With r2SCAN, we obtain for Sr₄AlSn₈ (Pmm2) a density of states at the Fermi energy of 0.47 per eV per atom.
Calculations on CaMg₃Cu₂ (P6/mmm) with r2SCAN yield a density of states at the Fermi energy of 0.40 per eV per atom.
With r2SCAN+rVV10, we obtain for La4P3Se (Cmmm) a density of states at the Fermi energy of 0.25 per eV per atom.
Calculations on Ti₁₀In₃Sb₃ (P-62m) with r2SCAN yield a density of states at the Fermi energy of 0.63 per eV per atom.
With r2SCAN, we obtain for YbBO₂(OH) (P2₁/c) a density of states at the Fermi energy of 0.096 per eV per atom.
With r2SCAN, we obtain for Zr₃Mo₄ (I4/mmm) a density of states at the Fermi energy of 0.86 per eV per atom.
With r2SCAN, we obtain for La₂Ni₄AuP₃ (P-4m2) a density of states at the Fermi energy of 0.52 per eV per atom.
Calculations on Sc₂Rh₃Sn (P-3m1) with r2SCAN yield a density of states at the Fermi energy of 0.59 per eV per atom.
With r2SCAN+rVV10, we obtain for Ca₂Co (C2/m) a density of states at the Fermi energy of 0.76 per eV per atom.
With r2SCAN, we obtain for Ni₄PtCu (Cmmm) a density of states at the Fermi energy of 1.27 per eV per atom.
Calculations on ScZr₂Ag (Cm) with r2SCAN yield a density of states at the Fermi energy of 0.80 per eV per atom.
With r2SCAN, we obtain for La3Pd2Zn2Si4 (Immm) a density of states at the Fermi energy of 0.54 per eV per atom.
Calculations on anti-NiAs-type niobium nitride with r2SCAN yield a density of states at the Fermi energy of 0.17 per eV per atom.
With r2SCAN, we obtain for Ba₄PdAu₂ (C2/m) a density of states at the Fermi energy of 0.60 per eV per atom.
With r2SCAN, we obtain for NiCu₃Au₄ (Pmmm) a density of states at the Fermi energy of 0.39 per eV per atom.
Calculations on Y₂Zn₃Sn (Fmmm) with r2SCAN yield a density of states at the Fermi energy of 0.55 per eV per atom.
With r2SCAN, we obtain for Cu₂AgAu₂Zn₂ (C2/m) a density of states at the Fermi energy of 0.23 per eV per atom.
Calculations on ScTiCu₄Ga₂ (P4/mmm) with r2SCAN yield a density of states at the Fermi energy of 0.25 per eV per atom.
With r2SCAN, we obtain for CoAl₃ (C2/m) a density of states at the Fermi energy of 0.24 per eV per atom.
With r2SCAN, we obtain for ScZrAs₂ (R-3m) a density of states at the Fermi energy of 0.43 per eV per atom.
With r2SCAN, we obtain for PaCuP2 (I4/mmm) a density of states at the Fermi energy of 0.68 per eV per atom.
Calculations on Li₈AuCd₃ (Cm) with r2SCAN yield a density of states at the Fermi energy of 0.35 per eV per atom.
Calculations on BaLaZn₁₀ (Pmmm) with r2SCAN yield a density of states at the Fermi energy of 0.35 per eV per atom.
With r2SCAN, we obtain for Nb₆MnRu₅ (Immm) a density of states at the Fermi energy of 0.79 per eV per atom.